Calculated properties

Q: What does RPBE ΔSCF on r²SCAN+rVV10 geometries give for a surface Al atom (bonded to H and 7 Al; 0.1 Å below the adsorbate-free surface's top heavy atom) beside the adsorbed product of the step Et* → CH2=CH2* + H* (earlier: Et is adsorbed alone) on bare Al(111) (coverage 0.91 per nm²) (remark: its lab check passed, but had no case like this; the product may have lower forms)?
A: The E$_B$(Al 2p3/2) (E$_F$ = 0, calibrated to one experimental line) is 72.70 eV and the binding energy offset of the aluminum 2p3/2 photoemission peak from the substrate's own peak is 0.06 eV.

Q: What does r²SCAN ΔSCF on r²SCAN+rVV10 geometries give for a surface Al atom (bonded to 3 N, and to N of the adsorbate; level with the adsorbate-free surface's top heavy atom) beside intact adsorbed Hf(NMe2)4 on bare AlN (10-10) substrate (coverage 0.59 × 10¹⁴ cm⁻²) (remark: its lab check passed, but had no case like this; partly dissociated, with a bond stretched by over 18%; its calibration, in a metal, may not carry over)?
A: The Al 2p3/2 core-level binding energy (CLBE, from the surface's pre-adsorption vacuum level, aligned to one measured peak) is 78.10 eV.